First-principles data

Ac6RuI10 (P-1) by r2SCAN+rVV10 → largest atomic moment 0.26 μB, magnetisation 0.00 T, lead of parallel spins over the best other order -21 meV per magnetic atom
VO (Pm-3m, cubic) by r2SCAN meta-GGA → largest atomic moment 0.63 μB, magnetisation 0.05 T, size of the spin polarisation at Fermi level 15 %, lead of parallel spins over the best other order -8 meV per magnetic atom